{"compound": "bare, unpassivated (-111) surface of the monoclinic polymorph of HfO2", "system": "C atom (bonded to 3 H and N; C-N 1.48 Å) of intact adsorbed SiMe3(NMe2), surface concentration Γ = 0.76 nm⁻²", "method": "r2SCAN on r2SCAN+rVV10 geometries", "Bader charge on C in the ground state [e]": 0.32, "Bader charge of C with the core hole (hole charge included) [e]": -0.79, "core-hole-induced increase in the adsorbate's Bader electron count (overestimates CT)": 0.11}
{"compound": "dried amorphous SiO2, with strained, exposed Si and 1.4 free OH per nm²", "system": "C atom (bonded to 4 C) of intact adsorbed tBuCOOH, coverage 0.69 per nm²", "method": "r2SCAN on r2SCAN+rVV10 geometries", "remark": "one small patch, and a learned potential made the glass; the surface is metastable, as it has a lower form; at best metastable, as a reacted form is lower", "Bader charge on C in the ground state [e]": 0.14, "Bader charge of C with the core hole (hole charge included) [e]": -1.02, "core-hole-induced increase in the adsorbate's Bader electron count (overestimates CT)": 0.09}
{"compound": "pristine ruthenium (0001) substrate", "system": "C atom (bonded to H and 2 C, and to 3 Ru of the surface; one of 2 alike) of intact adsorbed MgCp2, surface concentration Γ = 0.99 nm⁻²", "method": "r2SCAN on r2SCAN+rVV10 geometries", "remark": "partly dissociated, with a bond stretched by over 18%", "Bader charge on C in the ground state [e]": -0.21, "Bader charge of C with the core hole (hole charge included) [e]": -1.17, "core-hole-induced increase in the adsorbate's Bader electron count (overestimates CT)": 0.80, "spread of initial-state C 1s binding-energy shifts over like sites (maximum minus minimum) [eV]": 0.08}
{"compound": "pristine iridium (111) substrate", "system": "C atom (in C2H6Si; bonded to 3 H and Si; one of 2 alike) of the adsorbed product of the step SiMe3* → SiMe2* + Me* (earlier: SiMe3(NMe2) dissociates at its bond to NMe2), surface concentration Γ = 0.98 nm⁻²", "method": "r2SCAN on r2SCAN+rVV10 geometries", "remark": "the product may have lower forms", "Bader charge on C in the ground state [e]": -0.68, "Bader charge of C with the core hole (hole charge included) [e]": -1.38, "core-hole-induced increase in the adsorbate's Bader electron count (overestimates CT)": 0.73}